Simulation summary

GeCr2SiSe6 (R3, No. 146)
functional: rVV10
length of lattice vector a: 6.384 Å
unit-cell edge length c: 19.46 Å
ρ: 4.921 g/cm3
avg. NN distance r_NN: 2.412 Å
average interlayer spacing: 6.488 Å

ordered Hf0.5Ti0.5O2 (I4_1/a, No. 88)
functional: rVV10+U
computed electronic band gap: 3.53 eV
experimental value: Hf0.5Ti0.5O2 (orthorhombic, Pbcn): optical gap = 3.42 eV (film, as deposited, indirect allowed transition, XPS Hf:Ti 0.48:0.52, optical absorption)

Mg4S3Te (Pm), Bi substituting for Te (site 2 of 2), 1 in 4
functional: RPBE+D3
remark: doubtful: it includes the strain energy of another functional's geometry
substitutional energy: 2.33 eV

Sc2TaNbO8 (C2)
functional: SevenNet-0 (machine-learned potential)
Voigt–Reuss–Hill shear modulus: 52.18 GPa
Young's modulus (Voigt–Reuss–Hill average): 138.4 GPa
maximum zone-centre phonon frequency ω_max of the modelled cell: 775.1 cm-1
Poisson's ratio ν_H in the Hill approximation: 0.327
longitudinal sound velocity v_l (polycrystalline): 5.835 km s⁻¹
shear sound speed (polycrystalline): 2.961 km s⁻¹

B2 AuMg, neutral interstitial N, 32-site supercell, μ_Au at the Au-rich limit
functional: DFT (PBE)
remark: doubtful
formation energy E_f: 1.55 eV

TaNbAsP (Imm2), (010) surface, 3.4 Å film
functional: PW91
ionisation energy: 4.92 eV

Hf3CN2 (I4/mmm, No. 139)
functional: DFT (PBE)
length of lattice vector a: 3.227 Å
unit-cell edge length c: 13.79 Å

gallium nitride, neutral Ga self-interstitial, 36-atom supercell at +1% equibiaxial strain parallel to (0001), N-rich growth conditions
functional: DFT (PBEsol)
formation energy E_f: 9.33 eV

ordered Ge0.5Si2.5N4 (Pm, No. 6), C dopant on a N site (site 5 of 8), 12.5% C doping
functional: DFT (PBEsol)
computed largest energy gap near the Fermi level: 2.692 eV
computed energy gap between occupied and unoccupied states: 0.047 eV

Ga4Al3As7 (Cm), neutral Al vacancy (site 1 of 3), 28-atom cell, from the pure elements
functional: DFT (PBEsol)
remark: doubtful: it includes the strain energy of another functional's geometry
formation energy E_f: 3.12 eV

NaPd3 (I4/mmm), (100) surface, 7.9 Å film
functional: DFT (PBE)
remark: doubtful: it includes the strain energy of another functional's geometry
surface energy σ: 0.80 J/m2

MnNiAl2(110) (P4/mmm, No. 123), 3.9 Å thick
functional: DFT (PBE)
density of electronic states g(E) within roughly 0.2 eV on either side of the Fermi level: 0.692 states/eV per atom
DOS spin polarization near E_F: 14.69 %
largest atomic spin magnetic moment: 2.345 Bohr magnetons